DFT results

At the RPA, on RPBE's structures level, AlNi$_2$Si$_2$(0001) (space group P-3m1, no. 164) (sites: 1) shows an adsorption energy ΔE$_{ads}$ of H at the random-phase approximation (RPA) level of -0.21 eV, a RPA adsorption energy of CH$_3$ of -0.18 eV and a ΔE_H* − ΔE_CH$_3$* at the RPA level of -0.03 eV.